First-principles data

Task: estimate the DFT (PBEsol) result for MnRu2 (space group P-3m1) (on the lattice of Fe2Mn).
Answer: mean distance to the nearest neighbour 2.358 Å and mean distance from the Ru site to its 8 nearest neighbours 2.434 Å

Q: What does TASK give for Al5AuMn4 (space group P4/mmm)?
A: The theoretical band gap is 0.0 eV.